Simulation summary

surface-bound CH3I on aluminum-terminated Al3Ti(110); optB88-vdW//rev-vdW-DF2 (remark: the same calculation in rev-vdW-DF2 missed its lab check); adsorption energy (negative values indicate binding) -0.47 eV; formation energy E_f with respect to gaseous CH4, HI and H2 0.16 eV
clean Si(001)-2×1, strained by +1.5% in its plane, reaction SiH2Cl2(g) → SiHCl2* + H* (dissociative adsorption) at the two atoms of one dimer (bare Si and bare Si), 2.44 nm² cell; transition-state theory on HSE06-D3(BJ)//r2SCAN+rVV10 (remark: r2SCAN+rVV10 missed its lab check on barriers); log10 of the rate constant in s⁻¹ from the adsorbed state at 800 °C 11.6; log10 of the rate constant in s⁻¹ from the adsorbed state at 1000 °C 11.7
2,2,6,6-tetramethyl-3,5-heptanedione (enol) adsorbed on bare β-Mo2N(001), coverage 0.69 per nm², intact; r2SCAN+rVV10 (remark: this method missed its lab check; the surface is metastable, as it has a lower form); E_ads (negative for stable adsorption) -3.27 eV
amorphous Si3N4 with 4.3 NH2 and 4.3 NH per nm², reaction N-H* + SiMe2(nBu)(NMe2) → N-SiMe2(nBu)* + HNMe2 (SiMe2(nBu)(NMe2) = butyl(dimethylamino)dimethylsilane), 2.33 nm² cell; r2SCAN+rVV10 (remark: one patch of a glass that a learned potential made; the slab has a lower form); Bader net atomic charge of the reacting H at the saddle point 0.47 e; Bader net atomic charge of the reacting Si at the saddle point 2.93 e
bare amorphous HfO2 surface, etch step COF2(g) → COF (on 1 Hf and 1 O) + F (on 2 Hf) (COF2 breaking its C-F bond), 1.19 nm² supercell; rev-vdW-DF2//r2SCAN+rVV10 (remark: not checked against measurements; one patch of a glass that a learned potential made); adsorption energy of the reactant in the initial state, negative when bound -0.91 eV; ΔE_rxn (separated reactants → product) -2.61 eV
CH3CH2CH2* → CH3CHCH2* + H* on Al/Rh-terminated RhAl(110); rev-vdW-DF2 (remark: this method missed its lab check); barrier height from the adsorbed reactant to the transition state 0.50 eV
β-gallia [No. 12], point defect N_i, charge +1, spin 1, about Cs symmetry, nucleus: Ga with 4 O at 1.83 to 1.86 Å, 3.08 Å from the atom with the most spin; PBEsol on HSE06 geometries; local spin population from Voronoi analysis 0.002 electrons
am-In2O3, O atom (bonded to 4 In at 2.17 to 2.27 Å), sample 1, generated by quenching, no defect introduced; LAK on r2SCAN geometries (remark: such values missed their lab check; a learned potential made the glass); C_Q(¹⁷O) 3.69 MHz
gaseous PtOF, name: fluorooxoplatinum; B2GP-PLYP-D3(BJ)//ωB97X-D3(BJ) (remark: not checked against measurements; a ground state's spin is unsure; spin-contaminated); adiabatic ionization potential 11.17 eV
cleavage of chlorine from surface-bound SiCl3N(CH3)2, with SiCl2N(CH3)2 and Cl both staying adsorbed, on TaSi2(10-12) terminated by silicon; RPBE//rev-vdW-DF2; apparent activation barrier, referenced to the gas-phase reactant 1.35 eV
a-InGaZnO4 model prepared by cooling at 3 K/ps, O atom (bonded to 2 Ga and 1 Zn at 1.80 to 1.90 Å), sample 4, generated by quenching, no defect introduced; r2SCAN with semicore states (remark: such values missed their lab check; a learned potential made the glass); C_Q(¹⁷O) 5.49 MHz
bare α-Al2O3 (0001) substrate, Si atom (bonded to 2 H and 2 N, and to O of the surface) of intact adsorbed SiH2(NEt2)2, at a coverage of 0.73/nm²; r2SCAN ΔSCF on r2SCAN+rVV10 geometries (remark: its lab check passed, but had no case like this; partly dissociated, with a bond stretched by over 18%); Si 2p3/2 binding energy (referenced to the vacuum level of the adsorbate-free surface, calibrated to one measured line) 106.48 eV
the gas-phase reaction Zn(iPr)2 + H2O → Zn(iPr)(OH) + C3H8; transition-state theory on ωB97M-V//PBE0-D3(BJ) (remark: not checked against measurements; the barrier from the reactants' complex may be much higher); log10 of the pseudo-first-order rate constant in s⁻¹ at 100 Pa of co-reactant and 200 °C -6.1; log10 of the pseudo-first-order rate constant in s⁻¹ at 100 Pa of co-reactant and 300 °C -4.6; log10 of the pseudo-first-order rate constant in s⁻¹ at 100 Pa of co-reactant and 400 °C -3.5
(2×2)-O_hcp/Ru(0001) at θ_O = 0.25, B atom (bonded to 3 C, and to O of the surface) of intact adsorbed BMe3, at a coverage of 0.99/nm²; RPBE ΔSCF on r2SCAN+rVV10 geometries (remark: not checked against measurements); core-level B 1s binding-energy shift (relative to B bonded to 3 C in gaseous BMe3, after adding the adsorbate-free surface's work function) -2.65 eV
isolated neutral Be–Tc atom pair, lowest electronic state obtained, classical binary collision, repulsive part of the potential only, energy in the centre-of-mass frame; scalar-relativistic PBE0 (remark: not checked against measurements); momentum-transfer cross section at 100 eV 2.17 Å²; momentum-transfer cross section at 300 eV 1.19 Å²; momentum-transfer cross section at 1000 eV 0.533 Å²; momentum-transfer cross section at 3000 eV 0.220 Å²
reaction MoO2Cl2(g) + 4 BH3(g) → Mo(s) + 2 BH2Cl(g) + 2 BH2OH(g) + H2(g); CCSD(T) with measured sublimation enthalpies; ΔH_298K for the reaction -5.20 eV